First-principles data

| compound | space group | functional | volume per atom [Å³ per atom] |
|---|---|---|---|
| Na16Eu6C | Im-3m | PBE+U | 38 |